DFT results

Formula	Space group	Case	Functional	Remark	Seebeck coefficient at 600 K and a carrier concentration of 1e+18 cm⁻³ [uV/K]	Seebeck coefficient at 600 K and a carrier concentration of 1e+19 cm⁻³ [uV/K]	Seebeck coefficient at 600 K and a carrier concentration of 1e+20 cm⁻³ [uV/K]	Seebeck coefficient at 600 K and a carrier concentration of 1e+21 cm⁻³ [uV/K]
Sb1 Se3 Si1	R-3	positive charge carriers (holes)	HSE06 + spin-orbit coupling	-	557	360	176	61
Be2SnGeAs4	I-4	holes	r²SCAN + spin-orbit coupling	The undoped crystal's own electrons and holes change the coefficient by 10 μV/K or more up to 10¹⁸ per cm³ at 900 K, and the second set's often at heavier doping and lower temperature too. Those values hang on the gap, and on giving electrons and holes the same relaxation time. r2SCAN usually makes a gap too narrow. HSE06 gives these bands a gap of 1.19 eV	529	337	171	67
Ba1 Bi1 La1 O6 Sr1	P-1	positive charge carriers (holes)	r²SCAN + spin-orbit coupling	-	808	609	412	225
Ge2 Li4 N6 Sr3	C2/m	electron carriers	r²SCAN + spin-orbit coupling	-	-543	-352	-200	-76